Calculated properties

Formula; Space group; Method; Result
Ba8Sr2Ca; C2/m; r2SCAN meta-GGA; elastic constant (C46) -2.5 GPa
Mn3Cr2Nb(PO4)6; P1; r2SCAN+U; "elastic constant (C44) 48.3 GPa; elastic constant (C55) 46.4 GPa; elastic constant (C66) 44.8 GPa; elastic constant (C14) -9.5 GPa; elastic constant (C15) -12.8 GPa; elastic constant (C16) -13.1 GPa"
ScRhGe; P-62m; r2SCAN meta-GGA; "elastic constant (C11) 262 GPa; elastic constant (C12) 101 GPa; elastic constant (C13) 109 GPa; elastic constant (C33) 225 GPa; elastic constant (C44) 84.8 GPa"
Y2CTe; P6_3/mmc; r2SCAN meta-GGA; "elastic constant (C11) 163 GPa; elastic constant (C12) 52.5 GPa; elastic constant (C13) 52.3 GPa; elastic constant (C33) 186 GPa; elastic constant (C44) 66.9 GPa"